Calculations on TiO(SeO₃) (P2₁2₁2₁) with r²SCAN+rVV10 yield an ε_s of 26.9.
With r²SCAN, with HSE06's ε∞, we obtain for BaSr3Mn4O12 (R-3m) an ε_s of 313.6.
Calculations on MgV₂O₄ (I4₁/a) with r²SCAN+U, with HSE06's ε∞ yield an ε_s of 11.0.
Calculations on magnesium cyanamide (R3̄m) with r2SCAN yield an ε_s of 8.1.
With r²SCAN, with HSE06's ε∞, we obtain for Gd₃LuGe₄O₁₄ (R3̄m) an ε_s of 19.6.
Calculations on NaBa₄Sc₂B₈O₁₈ICl₂ (P4₂nm) with r2SCAN yield an ε_s of 9.0.
With HSE06+D3, we obtain for CuAlGe₂P₄ (I4̄2m) an ε_s of 11.9.
Calculations on La4Ni2ZrTiO12 (P-1) with r²SCAN+U, with HSE06's ε∞ yield an ε_s of 36.7.